DFT results

silicon carbide (SiC) (space group F-43m), (111) ESF by LDA on r²SCAN geometries → step in an electron's potential energy across the fault (going towards the cation face) 0.244 eV